Relaxed structures from a DFT study of the etch step *OH + *OH → *O + H2O(g) (H2O forming from OH and a neighbouring OH; once the site has reacted with 2 HF) on bare tetragonal SrTiO3(001), TiO2-ended

They can include metastable forms and reference structures, such as a clean host or a free molecule. Learned potentials proposed many of the starting structures, and made any amorphous part.

A slab (F2O63Sr16Ti24), relaxed in r2SCAN+rVV10 with the first 40 atoms held:
105
Lattice="11.0046 0 0 0 11.0046 0 0 0 22.5" pbc="T T F"
O 1.368 1.44 6.019
O 4.113 1.425 6.011
O 6.871 1.44 6.019
O 9.615 1.425 6.011
O 1.376 4.192 6.007
O 4.133 4.176 6
O 6.878 4.192 6.007
O 9.636 4.176 6
O 1.368 6.943 6.019
O 4.113 6.928 6.011
O 6.871 6.943 6.019
O 9.615 6.928 6.011
O 1.376 9.694 6.007
O 4.133 9.679 6
O 6.878 9.694 6.007
O 9.636 9.679 6
Ti 2.747 2.672 6.094
Ti 8.249 2.672 6.094
Ti 5.495 5.42 6.092
Ti 10.997 5.42 6.092
Ti 2.747 8.175 6.094
Ti 8.249 8.175 6.094
Ti 5.495 10.922 6.092
Ti 10.997 10.922 6.092
Sr -0.001 2.709 7.84
Sr 5.502 2.709 7.84
Sr 2.739 5.46 7.839
Sr 8.241 5.46 7.839
Sr -0.001 8.211 7.84
Sr 5.502 8.211 7.84
Sr 2.739 10.963 7.839
Sr 8.241 10.963 7.839
O 5.492 0.015 7.94
O 10.994 0.015 7.94
O 2.755 2.787 7.94
O 8.258 2.787 7.94
O 5.492 5.518 7.94
O 10.994 5.518 7.94
O 2.755 8.29 7.94
O 8.258 8.29 7.94
O 1.496 1.295 9.879
O 6.988 1.306 9.881
O 4.243 1.52 9.884
O 9.733 1.53 9.903
Ti 2.744 2.666 9.886
Ti 8.246 2.674 9.89
O 1.257 4.042 9.909
O 6.762 4.058 9.919
O 4.015 4.274 9.904
O 9.506 4.276 9.893
Ti 5.475 5.446 9.879
Ti 10.974 5.418 9.889
O 1.489 6.785 9.89
O 6.986 6.803 9.878
O 4.241 7.023 9.867
O 9.74 7.017 9.902
Ti 2.729 8.18 9.883
Ti 8.262 8.197 9.888
O 1.281 9.529 9.919
O 6.764 9.553 9.9
O 4.022 9.772 9.932
O 9.503 9.76 9.911
Ti 5.485 10.932 9.894
Ti 10.982 10.937 9.992
O 0.007 0.023 11.838
O 2.779 2.762 11.841
O 5.539 0.054 11.854
Sr 5.452 2.728 11.906
O 8.257 2.774 11.865
Sr 2.698 5.441 11.901
Sr 8.221 5.517 11.89
O 10.992 5.497 11.857
O 5.486 5.567 11.853
O 2.79 8.204 11.857
O 8.243 8.238 11.85
Sr 10.978 8.241 11.947
Sr 5.494 8.252 11.905
Sr 2.7 10.968 11.938
Sr 10.985 2.68 11.955
Sr 8.283 10.986 11.982
O 1.404 1.386 13.712
F 9.649 1.379 13.72
Ti 2.658 2.718 13.69
Ti 8.107 2.837 13.696
Ti 5.413 5.501 13.682
Ti 10.914 5.476 13.696
Ti 2.742 8.146 13.684
Ti 8.167 8.249 13.697
O 4.178 9.647 13.742
O 9.686 9.626 13.72
Ti 5.423 11.001 13.692
O 4.175 1.387 13.787
O 6.954 1.418 13.823
O 1.43 4.123 13.766
O 9.678 4.08 13.816
O 4.184 4.156 13.761
O 6.906 4.177 13.758
O 9.671 6.849 13.784
O 1.422 6.878 13.777
O 4.165 6.904 13.842
O 6.915 6.899 13.789
O 1.437 9.606 13.754
O 6.935 9.646 13.772
Ti 0.086 10.804 14.007
F 0.008 0.026 15.77

A slab (F2O63Sr16Ti24), relaxed in r2SCAN+rVV10 with the first 40 atoms held:
105
Lattice="11.0046 0 0 0 11.0046 0 0 0 22.5" pbc="T T F"
O 1.368 1.44 6.019
O 4.113 1.425 6.011
O 6.871 1.44 6.019
O 9.615 1.425 6.011
O 1.376 4.192 6.007
O 4.133 4.176 6
O 6.878 4.192 6.007
O 9.636 4.176 6
O 1.368 6.943 6.019
O 4.113 6.928 6.011
O 6.871 6.943 6.019
O 9.615 6.928 6.011
O 1.376 9.694 6.007
O 4.133 9.679 6
O 6.878 9.694 6.007
O 9.636 9.679 6
Ti 2.747 2.672 6.094
Ti 8.249 2.672 6.094
Ti 5.495 5.42 6.092
Ti 10.997 5.42 6.092
Ti 2.747 8.175 6.094
Ti 8.249 8.175 6.094
Ti 5.495 10.922 6.092
Ti 10.997 10.922 6.092
Sr -0.001 2.709 7.84
Sr 5.502 2.709 7.84
Sr 2.739 5.46 7.839
Sr 8.241 5.46 7.839
Sr -0.001 8.211 7.84
Sr 5.502 8.211 7.84
Sr 2.739 10.963 7.839
Sr 8.241 10.963 7.839
O 5.492 0.015 7.94
O 10.994 0.015 7.94
O 2.755 2.787 7.94
O 8.258 2.787 7.94
O 5.492 5.518 7.94
O 10.994 5.518 7.94
O 2.755 8.29 7.94
O 8.258 8.29 7.94
O 1.503 1.296 9.891
O 6.987 1.298 9.888
O 4.247 1.528 9.879
O 9.738 1.523 9.893
Ti 2.746 2.676 9.888
Ti 8.251 2.679 9.889
O 1.269 4.043 9.896
O 6.768 4.054 9.896
O 4.02 4.275 9.93
O 9.518 4.269 9.906
Ti 10.988 5.419 9.894
Ti 5.478 5.454 9.879
O 1.487 6.787 9.877
O 6.987 6.801 9.856
O 4.24 7.018 9.886
O 9.736 7.013 9.91
Ti 2.715 8.199 9.886
Ti 8.256 8.186 9.883
O 1.274 9.527 9.897
O 6.756 9.553 9.908
O 4.012 9.775 9.923
O 9.499 9.753 9.929
Ti 5.475 10.938 9.888
Ti 10.973 10.945 9.991
O 0.02 0.012 11.836
O 8.241 2.759 11.844
O 2.765 8.22 11.846
O 5.489 0.041 11.856
O 2.771 2.745 11.865
Sr 5.517 2.741 11.889
O 0.033 5.501 11.854
Sr 2.721 5.527 11.907
Sr 8.24 5.472 11.909
O 5.547 5.555 11.854
O 8.204 8.211 11.857
Sr 5.449 8.27 11.894
Sr 10.972 8.261 11.943
Sr 8.244 10.995 11.949
Sr 10.992 2.686 11.984
Sr 2.675 10.985 11.95
Ti 5.403 0.004 13.692
O 9.649 1.335 13.725
F 1.399 1.363 13.729
Ti 8.169 2.742 13.692
Ti 2.846 2.895 13.693
O 4.188 4.106 13.747
Ti 10.918 5.496 13.694
Ti 5.502 5.59 13.683
Ti 2.648 8.26 13.693
Ti 8.153 8.253 13.685
O 1.407 9.614 13.71
O 9.619 9.574 13.743
O 4.105 1.348 13.826
O 6.895 1.372 13.778
O 1.438 4.072 13.811
O 6.922 4.113 13.771
O 9.684 4.1 13.762
O 4.173 6.842 13.786
O 9.659 6.844 13.763
O 1.42 6.865 13.788
O 6.909 6.851 13.843
O 4.166 9.614 13.756
O 6.902 9.605 13.769
Ti 10.816 10.914 14.007
F 0.029 10.987 15.771
